DFT results

Li8 O6 Sc1 [R-3] by r2SCAN meta-GGA -> Js 0.089 T, spin polarization at the Fermi level -95 %
I7 S1 Ta3 [P3m1] by r²SCAN+rVV10 -> E_hull 0.0 meV atom⁻¹, cohesive energy per atom 4.14 eV atom⁻¹, mass per unit volume 7.24 g/cm³, DFT+SOC formation energy -0.641 eV atom⁻¹